Calculated properties

- InGaZnO$_{4}$ in a low-density amorphous state at 4.75 g/cm³, In atom (bonded to 4 O; to 5 O without the defect; 2.62 Å from the defect) at an O vacancy holding one H (charge -1; as H on metal; the missing O was bonded to 3 In; nearest metals In at 2.0 Å, In at 2.6 Å, In at 2.9 Å, Zn at 3.1 Å and In at 3.6 Å): r2SCAN (remark: not checked against measurements; a learned potential made the glass; metals trap two of the electrons, and in HSE06 such forms are almost never as stable as charge +1; without the cell's charged background, about 0.2 eV higher per unit of positive charge; with the core hole its sign may differ) initial-state In 1s binding-energy shift (relative to its element's mean in the defect-free film) 0.65 eV, initial-state In 1s binding-energy shift (relative to the same atom without the defect) 0.62 eV
- amorphous 3:1:1 indium-gallium-zinc oxide, In atom (bonded to 5 O; 3.83 Å from the defect) at an O vacancy holding one H (charge +1; as H on metal; the missing O was bonded to 1 In and 3 Zn; nearest metals In at 2.0 Å, Zn at 2.1 Å, Zn at 2.2 Å, Zn at 2.7 Å and Zn at 3.2 Å): r2SCAN (remark: not checked against measurements; a learned potential made the glass; without the cell's charged background, about 0.2 eV higher per unit of positive charge; with the core hole its sign may differ) initial-state In 1s binding-energy shift (relative to its element's mean in the defect-free film) 0.13 eV, initial-state In 1s binding-energy shift (relative to the same atom without the defect) -0.04 eV
- amorphous In-Zn oxide (In:Zn = 1:1), In atom (bonded to 5 O and 1 H; to 5 O without the defect; 2.35 Å from the defect) at an O vacancy holding two H (charge +2; as one H on metal and a hydroxyl; the missing O was bonded to 4 In; nearest metals In at 1.9 Å, In at 2.2 Å, In at 2.3 Å, In at 2.3 Å and Zn at 3.5 Å): r2SCAN (remark: not checked against measurements; a learned potential made the glass; without the cell's charged background, about 0.2 eV higher per unit of positive charge; with the core hole its sign may differ) initial-state In 1s binding-energy shift (relative to its element's mean in the defect-free film) 0.11 eV, initial-state In 1s binding-energy shift (relative to the same atom without the defect) 0.31 eV
- amorphous 4:1:1 indium-gallium-zinc oxide, In atom (bonded to 5 O; 3.24 Å from the defect) at an O vacancy holding two H (charge 0; as two H on metals; the missing O was bonded to 2 In, 1 Ga and 1 Zn; nearest metals Ga at 2.0 Å, In at 2.4 Å, Zn at 2.4 Å, In at 2.5 Å and In at 3.2 Å): r2SCAN (remark: not checked against measurements; a learned potential made the glass; with the core hole its sign may differ) initial-state In 1s binding-energy shift (relative to its element's mean in the defect-free film) -0.17 eV, initial-state In 1s binding-energy shift (relative to the same atom without the defect) -0.37 eV
- amorphous 2:1:1 indium-gallium-zinc oxide, In atom (bonded to 6 O; 3.83 Å from the defect) at an O vacancy (charge +2; the missing O was bonded to 2 In and 1 Zn; nearest metals In at 2.5 Å, In at 2.5 Å, Zn at 2.6 Å, Ga at 2.7 Å and Ga at 3.4 Å): r2SCAN (remark: not checked against measurements; a learned potential made the glass; without the cell's charged background, about 0.2 eV higher per unit of positive charge; with the core hole its sign may differ) initial-state In 1s binding-energy shift (relative to its element's mean in the defect-free film) -0.52 eV, initial-state In 1s binding-energy shift (relative to the same atom without the defect) 0.09 eV
- amorphous 2:1:3 indium-gallium-zinc oxide, In atom (bonded to 5 O and 1 H; to 5 O without the defect; 2.07 Å from the defect) at an O vacancy holding two H (charge 0; as two H on metals; the missing O was bonded to 1 In and 2 Zn; nearest metals Zn at 2.2 Å, In at 2.2 Å, Zn at 2.4 Å, In at 2.9 Å and Zn at 3.2 Å): r2SCAN (remark: not checked against measurements; a learned potential made the glass; with the core hole its sign may differ) initial-state In 1s binding-energy shift (relative to its element's mean in the defect-free film) 0.04 eV, initial-state In 1s binding-energy shift (relative to the same atom without the defect) -0.10 eV
- amorphous 5:1:6 indium-gallium-zinc oxide, In atom (neighbours O at 2.08, 2.13, 2.16 and 2.20 Å; H at 1.85 Å; nearest metal Zn at 2.81 Å; 1.85 Å from the defect) at interstitial H (charge -1; as H on metal; nearest metals In at 1.9 Å, Zn at 1.9 Å, Zn at 3.0 Å, In at 3.1 Å and In at 3.3 Å): r2SCAN (remark: not checked against measurements; a learned potential made the glass; usually not the lowest form at this charge; without the cell's charged background, about 0.2 eV higher per unit of positive charge; with the core hole its sign may differ) initial-state In 1s binding-energy shift (relative to its element's mean in the defect-free film) -0.06 eV, initial-state In 1s binding-energy shift (relative to the same atom without the defect) -0.19 eV
- amorphous In-Ga-Zn oxide (In:Ga:Zn = 4:2:3), In atom (bonded to 5 O; 3.93 Å from the defect) at an O vacancy holding one H (charge -1; as H on metal; the missing O was bonded to 2 In and 2 Zn; nearest metals Zn at 1.8 Å, Zn at 1.9 Å, In at 2.1 Å, In at 2.5 Å and Zn at 3.6 Å): r2SCAN (remark: not checked against measurements; a learned potential made the glass; it may ionize in a larger cell; metals trap two of the electrons, and in HSE06 such forms are almost never as stable as charge +1; without the cell's charged background, about 0.2 eV higher per unit of positive charge; with the core hole its sign may differ) initial-state In 1s binding-energy shift (relative to its element's mean in the defect-free film) 0.07 eV, initial-state In 1s binding-energy shift (relative to the same atom without the defect) 0.12 eV
- amorphous 5:1:3 indium-gallium-zinc oxide, In atom (bonded to 6 O; to 5 O without the defect; 3.71 Å from the defect) at interstitial H (charge -1; as a hydroxyl; nearest metals In at 2.5 Å, In at 2.6 Å, In at 2.6 Å, In at 2.7 Å and Zn at 3.4 Å): r2SCAN (remark: not checked against measurements; a learned potential made the glass; it may ionize in a larger cell; metals trap two of the electrons, and in HSE06 such forms are almost never as stable as charge +1; includes a lasting rearrangement of the glass; without the cell's charged background, about 0.2 eV higher per unit of positive charge; with the core hole its sign may differ) initial-state In 1s binding-energy shift (relative to its element's mean in the defect-free film) 0.24 eV, initial-state In 1s binding-energy shift (relative to the same atom without the defect) -0.71 eV
- amorphous indium zinc oxide with an atomic In:Zn ratio of 5:1, In atom (bonded to 6 O; to 5 O without the defect; 3.95 Å from the defect) at an O vacancy holding one H (charge +1; as H on metal; the missing O was bonded to 4 In; nearest metals In at 2.2 Å, In at 2.3 Å, In at 2.5 Å, In at 2.7 Å and Zn at 2.9 Å): r2SCAN (remark: not checked against measurements; a learned potential made the glass; without the cell's charged background, about 0.2 eV higher per unit of positive charge; with the core hole its sign may differ) initial-state In 1s binding-energy shift (relative to its element's mean in the defect-free film) 0.15 eV, initial-state In 1s binding-energy shift (relative to the same atom without the defect) -0.10 eV
- amorphous 3:1:2 indium-gallium-zinc oxide, In atom (bonded to 6 O; 3.67 Å from the defect) at interstitial H (charge -1; as H on metal; nearest metals In at 1.8 Å, Ga at 2.2 Å, Zn at 2.3 Å, In at 3.1 Å and In at 3.3 Å): r2SCAN (remark: not checked against measurements; a learned potential made the glass; usually not the lowest form at this charge; without the cell's charged background, about 0.2 eV higher per unit of positive charge; with the core hole its sign may differ) initial-state In 1s binding-energy shift (relative to its element's mean in the defect-free film) -0.16 eV, initial-state In 1s binding-energy shift (relative to the same atom without the defect) -0.12 eV
- a-In$_{2}$O$_{3}$, In atom (bonded to 6 O; 2.89 Å from the defect) at interstitial H (charge -1; as H on metal; nearest metals In at 1.8 Å, In at 1.9 Å, In at 2.8 Å, In at 2.9 Å and In at 3.5 Å): r2SCAN (remark: not checked against measurements; a learned potential made the glass; usually not the lowest form at this charge; without the cell's charged background, about 0.2 eV higher per unit of positive charge; with the core hole its sign may differ) initial-state In 1s binding-energy shift (relative to its element's mean in the defect-free film) 0.00 eV, initial-state In 1s binding-energy shift (relative to the same atom without the defect) 0.04 eV
- amorphous In-Ga oxide (In:Ga = 3:1), In atom (with a share of the trapped electrons; neighbours O at 2.05, 2.12 and 2.13 Å; nearest metal In at 2.84 Å; 2.87 Å from the defect) at interstitial H (charge -1; as a hydroxyl; nearest metals In at 2.6 Å, In at 2.7 Å, In at 2.8 Å, In at 2.9 Å and In at 3.1 Å): r2SCAN (remark: not checked against measurements; a learned potential made the glass; it may ionize in a larger cell; metals trap two of the electrons, and in HSE06 such forms are almost never as stable as charge +1; without the cell's charged background, about 0.2 eV higher per unit of positive charge; with the core hole its sign may differ) initial-state In 1s binding-energy shift (relative to its element's mean in the defect-free film) 0.27 eV, initial-state In 1s binding-energy shift (relative to the same atom without the defect) 0.36 eV
- amorphous 1:3:2 indium-gallium-zinc oxide, In atom (bonded to 6 O; 3.61 Å from the defect) at an O vacancy holding two H (charge +2; as one H on metal and a hydroxyl; the missing O was bonded to 2 In, 1 Ga and 1 Zn; nearest metals Ga at 1.7 Å, In at 2.2 Å, Zn at 2.6 Å, In at 2.7 Å and Ga at 3.7 Å): r2SCAN (remark: not checked against measurements; a learned potential made the glass; without the cell's charged background, about 0.2 eV higher per unit of positive charge; with the core hole its sign may differ) initial-state In 1s binding-energy shift (relative to its element's mean in the defect-free film) 0.01 eV, initial-state In 1s binding-energy shift (relative to the same atom without the defect) 0.01 eV
- amorphous indium gallium oxide with an atomic In:Ga ratio of 1:2, In atom (with a share of the trapped electrons; neighbours O at 2.07, 2.08, 2.11 and 2.19 Å; nearest metal In at 3.15 Å; 3.18 Å from the defect) at interstitial H (charge -1; as a hydroxyl; nearest metals In at 2.4 Å, In at 2.7 Å, In at 2.7 Å, In at 2.8 Å and In at 3.0 Å): r2SCAN (remark: not checked against measurements; a learned potential made the glass; it may ionize in a larger cell; metals trap two of the electrons, and in HSE06 such forms are almost never as stable as charge +1; includes a lasting rearrangement of the glass; without the cell's charged background, about 0.2 eV higher per unit of positive charge; with the core hole its sign may differ) initial-state In 1s binding-energy shift (relative to its element's mean in the defect-free film) 0.23 eV, initial-state In 1s binding-energy shift (relative to the same atom without the defect) 0.24 eV
- amorphous In-Ga-Zn oxide (In:Ga:Zn = 10:1:1), In atom (bonded to 5 O; 3.19 Å from the defect) at interstitial H (charge +1; as a hydroxyl; nearest metals Zn at 2.2 Å, In at 2.6 Å, In at 2.7 Å, In at 2.8 Å and In at 2.9 Å): r2SCAN (remark: not checked against measurements; a learned potential made the glass; without the cell's charged background, about 0.2 eV higher per unit of positive charge; with the core hole its sign may differ) initial-state In 1s binding-energy shift (relative to its element's mean in the defect-free film) 0.05 eV, initial-state In 1s binding-energy shift (relative to the same atom without the defect) -0.01 eV
- amorphous 3:2:1 indium-gallium-zinc oxide, In atom (bonded to 5 O; 2.84 Å from the defect) at an O vacancy (charge +2; the missing O was bonded to 2 In, 1 Ga and 1 Zn; nearest metals Zn at 2.5 Å, In at 2.8 Å, Ga at 2.8 Å, In at 3.3 Å and In at 3.5 Å): r2SCAN (remark: not checked against measurements; a learned potential made the glass; includes a lasting rearrangement of the glass; without the cell's charged background, about 0.2 eV higher per unit of positive charge; with the core hole its sign may differ) initial-state In 1s binding-energy shift (relative to its element's mean in the defect-free film) 0.60 eV, initial-state In 1s binding-energy shift (relative to the same atom without the defect) 0.24 eV
- amorphous indium gallium oxide with an atomic In:Ga ratio of 1:1, In atom (bonded to 5 O; to 6 O without the defect; 2.06 Å from the defect) at an O vacancy (charge +2; the missing O was bonded to 1 In and 2 Ga; nearest metals In at 2.1 Å, Ga at 2.2 Å, Ga at 2.3 Å, Ga at 2.7 Å and Ga at 3.2 Å): r2SCAN (remark: not checked against measurements; a learned potential made the glass; includes a lasting rearrangement of the glass; without the cell's charged background, about 0.2 eV higher per unit of positive charge; with the core hole its sign may differ) initial-state In 1s binding-energy shift (relative to its element's mean in the defect-free film) 0.73 eV, initial-state In 1s binding-energy shift (relative to the same atom without the defect) 0.23 eV
- amorphous In-Zn oxide (In:Zn = 1:3), In atom (with a share of the trapped electrons; neighbours O at 2.20, 2.25, 2.26, 2.27 and 2.38 Å; nearest metal Zn at 2.72 Å; 2.13 Å from the defect) at an O vacancy holding one H (charge -1; as H on metal; the missing O was bonded to 1 In and 3 Zn; nearest metals Zn at 1.5 Å, Zn at 2.0 Å, Zn at 2.1 Å, In at 2.1 Å and In at 3.5 Å): r2SCAN (remark: not checked against measurements; a learned potential made the glass; it may ionize in a larger cell; metals trap two of the electrons, and in HSE06 such forms are almost never as stable as charge +1; without the cell's charged background, about 0.2 eV higher per unit of positive charge; with the core hole its sign may differ) initial-state In 1s binding-energy shift (relative to its element's mean in the defect-free film) 0.16 eV, initial-state In 1s binding-energy shift (relative to the same atom without the defect) 0.08 eV
- amorphous In-Zn oxide (In:Zn = 2:1), In atom (bonded to 6 O; 3.70 Å from the defect) at an O vacancy (charge 0; the missing O was bonded to 2 In and 2 Zn; nearest metals In at 1.7 Å, Zn at 2.2 Å, In at 2.4 Å, Zn at 2.6 Å and Zn at 3.3 Å): r2SCAN (remark: not checked against measurements; a learned potential made the glass; with the core hole its sign may differ) initial-state In 1s binding-energy shift (relative to its element's mean in the defect-free film) 0.01 eV, initial-state In 1s binding-energy shift (relative to the same atom without the defect) 0.09 eV
- amorphous 1:3:6 indium-gallium-zinc oxide, In atom (neighbours O at 2.06, 2.11, 2.27, 2.30 and 2.54 Å; H at 2.04 Å; nearest metal Ga at 3.21 Å; 1.82 Å from the defect) at an O vacancy holding one H (charge +1; as H on metal; the missing O was bonded to 2 In, 1 Ga and 1 Zn; nearest metals In at 1.8 Å, Zn at 2.2 Å, Ga at 2.2 Å, In at 2.5 Å and Zn at 3.4 Å): r2SCAN (remark: not checked against measurements; a learned potential made the glass; includes a lasting rearrangement of the glass; without the cell's charged background, about 0.2 eV higher per unit of positive charge; with the core hole its sign may differ) initial-state In 1s binding-energy shift (relative to its element's mean in the defect-free film) 0.52 eV, initial-state In 1s binding-energy shift (relative to the same atom without the defect) 0.07 eV
- amorphous 2:1:2 indium-gallium-zinc oxide, In atom (with a share of the trapped electrons; neighbours O at 2.14, 2.18, 2.33 and 2.60 Å; nearest metal In at 2.81 Å; 4.12 Å from the defect) at interstitial H (charge -1; as a hydroxyl; nearest metals Zn at 2.3 Å, Zn at 2.4 Å, In at 2.5 Å, In at 2.7 Å and In at 3.3 Å): r2SCAN (remark: not checked against measurements; a learned potential made the glass; metals trap two of the electrons, and in HSE06 such forms are almost never as stable as charge +1; includes a lasting rearrangement of the glass; without the cell's charged background, about 0.2 eV higher per unit of positive charge; with the core hole its sign may differ) initial-state In 1s binding-energy shift (relative to its element's mean in the defect-free film) 0.33 eV, initial-state In 1s binding-energy shift (relative to the same atom without the defect) 0.14 eV
- amorphous 1:1:2 indium-gallium-zinc oxide, In atom (bonded to 6 O; 3.88 Å from the defect) at an O vacancy holding one H (charge -1; as H on metal; the missing O was bonded to 3 In and 1 Zn; nearest metals Zn at 1.9 Å, In at 2.2 Å, In at 2.6 Å, In at 3.1 Å and Zn at 3.7 Å): r2SCAN (remark: not checked against measurements; a learned potential made the glass; metals trap two of the electrons, and in HSE06 such forms are almost never as stable as charge +1; includes a lasting rearrangement of the glass; without the cell's charged background, about 0.2 eV higher per unit of positive charge; with the core hole its sign may differ) initial-state In 1s binding-energy shift (relative to its element's mean in the defect-free film) 0.15 eV, initial-state In 1s binding-energy shift (relative to the same atom without the defect) 0.18 eV
- amorphous 1:2:1 indium-gallium-zinc oxide, In atom (bonded to 5 O and 1 H; to 5 O without the defect; 2.01 Å from the defect) at an O vacancy holding two H (charge +2; as one H on metal and a hydroxyl; the missing O was bonded to 1 In, 2 Ga and 1 Zn; nearest metals Ga at 1.7 Å, Ga at 2.2 Å, In at 2.4 Å, Zn at 2.5 Å and Zn at 3.6 Å): r2SCAN (remark: not checked against measurements; a learned potential made the glass; without the cell's charged background, about 0.2 eV higher per unit of positive charge; with the core hole its sign may differ) initial-state In 1s binding-energy shift (relative to its element's mean in the defect-free film) -0.07 eV, initial-state In 1s binding-energy shift (relative to the same atom without the defect) 0.32 eV